Compound  Space group  Method  Heat of formation [eV atom⁻¹]
strontium cobalt phosphide SrCo5P3  Cmcm, No. 63  DFT-r2SCAN  -0.60
Sr2AgAu3Ga4  P-4m2  DFT-r2SCAN  -0.57
Li7N2H  R-3m, No. 166  DFT-r2SCAN  -0.42
C26H36B10O8  P-1, No. 2  r2SCAN+rVV10  -0.28